{"formula": "MoReSn2S8", "sg": "Pmm2", "xc": "rev-vdW-DF2", "theoretical band gap [eV]": 0.0}
{"formula": "chalcopyrite zinc germanium arsenide", "case": "uniaxial strain ∥ [001]: -2%", "xc": "DFT (PBE)", "strain averaged over the two transverse directions [%]": 0.647}
{"formula": "ordered Cd0.5Zn0.5F2", "case": "2D sheet", "xc": "HSE06@PBE", "theoretical band gap [eV]": 6.4}
{"formula": "Li2ZrWO6", "sg": "R3, no. 146", "xc": "PET-OMat-S (machine-learned potential)", "frequency of the lowest Γ-point optical mode (negative values denote imaginary frequencies) [1/cm]": 156.3}
{"formula": "LiBaBi", "sg": "P-62m, no. 189", "xc": "DFT (PBE)", "cell volume per atom [Å3/atom]": 34}
{"formula": "Mg4HfSiO8", "sg": "C2/m, no. 12", "case": "uniaxial strain ∥ [010]: +2%", "xc": "HSE06@PBE", "theoretical band gap [eV]": 5.1}
{"formula": "MoNbRe2", "sg": "C2/m, no. 12", "xc": "SevenNet-0 (machine-learned potential)", "remark": "without LO-TO splitting", "highest optical phonon frequency at Γ [1/cm]": 203}
{"formula": "Mo4AlSe8", "sg": "F-43m, no. 216", "xc": "DFT (PBEsol)", "total magnetic moment per atom [μB per atom]": 0.1}
{"formula": "hexagonal iron(II) selenide", "xc": "DFT (PBE)", "total magnetic moment per atom [μB per atom]": 1.2}
{"formula": "WNbC2", "sg": "R-3m, no. 166", "case": "in the TaNbC2 lattice", "xc": "DFT (PBEsol)", "theoretical band gap [eV]": 0.0}
{"formula": "GeSi2N4", "sg": "Pm, no. 6", "case": "P = 20 GPa", "xc": "DFT (PBE)", "low-frequency dielectric constant": 9}
{"formula": "ordered CdS0.8Se0.2", "sg": "Cm, no. 8", "case": "+2% (010) biaxial strain", "xc": "AM05", "theoretical minimum direct band gap [eV]": 0.865}